[r²SCAN] C atom in an interstitial site of the asymmetric 86° (8 -9 1 5)/(4 -3 -1 -15) GB in hcp Ru, rank 71 among 84 sites, lowest MLIP energy first, solute density 0.97 nm⁻²: min. C-Ru interatomic distance, d_min = 1.87 Å, net atomic charge of the C solute from Bader analysis = -0.79 e, atomic volume of the C solute (Voronoi) = 10.0 Å^3